Task: estimate the DFT (r2SCAN) result for ZnIn7 [Fm-3m] (remark: doubtful).
Answer: density of states N(E) averaged over approximately E_F ± 0.4 eV 0.513 states/eV per atom

Task: estimate the DFT (PBEsol) result for K₃WS₄ [I4̄3m, #217].
Answer: formation energy -0.95 eV per atom

Task: estimate the DFT (r2SCAN) result for a neutral Sc vacancy in ScHfPtPd [F-43m] (32-atom cell, from the pure elements).
Answer: ΔE_f 2.01 eV

Q: What does DFT (r2SCAN) give for Na₂LiNb₃Rh₃In₃ [Imm2, #44] (remark: doubtful)?
A: The CBM effective mass is 0.23 m₀.

Task: estimate the r2SCAN+SOC result for CaTaGe [P4/nmm, #129].
Answer: density of states N(E) averaged over approximately E_F ± 0.4 eV 0.567 states/eV per atom

Task: estimate the PET-OMat-S (machine-learned potential) result for SrCaZn₂Sn₂ [C2/m, #12].
Answer: cell volume per atom 26.7 Å³ per atom

Task: estimate the hybrid DFT (HSE06) result for VFe2Pt3 [P4/mmm].
Answer: magnetic moment per atom 1.14 μB per atom

Task: estimate the hybrid DFT (HSE06) result for CaZn₂Al₂ [Cmme, #67].
Answer: density of states N(E) averaged over approximately E_F ± 0.4 eV 0.304 states/eV per atom

Task: estimate the r2SCAN+D3(BJ)-ATM result for Si substituting for In (site 3 of 3) in Pt3In2 [P63/mmc] (1 in 16) (remark: doubtful: it includes the strain energy of another functional's geometry).
Answer: ΔE_sub 0.23 eV

Task: estimate the SOGGA result for Sn substituting for Al (next to 4 N) in Al5N4As [Cm] (1 in 15).
Answer: density of states N(E) averaged over approximately E_F ± 0.4 eV 0.101 states/eV per atom

Task: estimate the DFT (r2SCAN) result for IrCo₃Ni(112̄0) surface [R3m, #160] (thickness t = 5.1 Å).
Answer: work function φ 4.49 eV

Q: What does DFT (PBEsol) give for Cs₂Tl₃Cl₅(100) surface [C2/m, #12] (thickness t = 20.0 Å)?
A: The electron affinity (EA) is 2.34 eV.

Task: estimate the hybrid DFT (HSE06) result for a boron atom occupying a carbon lattice site (BC) in Ta₂Mo₂CN [P3̄m1, #164] (1 out of 4).
Answer: density of states N(E) averaged over approximately E_F ± 0.4 eV 0.421 states/eV per atom

Task: estimate the DFT (r2SCAN) result for a nickel atom occupying a platinum lattice site (NiPt) in Ca₂PtAu [Amm2, #38] (1 out of 6).
Answer: ΔE_sub 1.95 eV

Task: estimate the HSE06+D3 result for Ba5Pb3O8 [I4mm].
Answer: density 7.585 g/cm3, ⟨d_NN⟩ 2.385 Å, unit-cell parameter a 8.941 Å, c lattice constant 7.866 Å, avg. distance from Pb to its 4 NNs 2.357 Å and avg. distance from Ba to its 4 NNs 2.570 Å

Task: estimate the DFT (LDA) result for the (100) surface of AlBN2 [P-4m2] (9.8 Å film) (remark: doubtful: it includes the strain energy of another functional's geometry).
Answer: surface energy 2.49 J/m2

Task: estimate the r2SCAN+rVV10 result for an iodine atom occupying an astatine lattice site (IAt) in GeBrAt [P3m1, #156] (1 out of 9).
Answer: unit-cell parameter a 4.172 Å, c lattice constant 6.661 Å, ⟨d_NN⟩ (dopant site, 3-fold coordination) 2.993 Å and relative change in mean atomic volume -0.448 %

Q: What does HSE12s+SOC give for BaMgAuZn [R3m]?
A: The density of states N(E) averaged over approximately E_F ± 0.2 eV is 0.464 states/eV per atom and the Fermi velocity averaged over the Fermi surface is 6.516 10⁵ m/s.

Q: What does mBEEF give for the (11-20) surface of RbHgBiBr6 [P312] (14.6 Å film)?
A: The ionization energy is 7.29 eV.

Task: estimate the optPBE-vdW result for MgPb₄Se₅ [C2/m, #12].
Answer: hole effective mass m_h* harmonically averaged over directions 0.185 m₀

Q: What does DFT (PBEsol) give for In₂Se(101̄1) surface [P3̄m1, #164] (thickness t = 8.9 Å)?
A: The surface energy is 0.39 J/m2.

Q: What does DFT (PBEsol) give for an aluminum atom occupying a tin lattice site (AlSn) (site 2 of 3) in Sn₃Ge₂ [F222, #22] (1 out of 18)?
A: The ΔE_sub is 0.15 eV.

Q: What does DFT (PBEsol) give for Ba2SrGa [P4/mmm]?
A: The density of states N(E) averaged over approximately E_F ± 0.4 eV is 1.042 states/eV per atom.

Q: What does HISS give for WAl₅ [P6₃22, #182]?
A: The density of states N(E) averaged over approximately E_F ± 0.4 eV is 0.151 states/eV per atom.